{"formula": "In₅Y₃", "sg": "Cmcm", "xc": "r2SCAN+rVV10", "net moment [μB/atom]": 0.00}
{"formula": "Mn₃VP₄", "sg": "Pm", "xc": "DFT (r2SCAN)", "net moment [μB/atom]": 0.00}
{"formula": "MgZrMo3O12", "sg": "Pna21", "xc": "HSEsol", "net moment [μB/atom]": 0.00}
{"formula": "Cu₂Pd₃La₃", "sg": "Cmcm", "xc": "DFT (r2SCAN)", "net moment [μB/atom]": 0.00}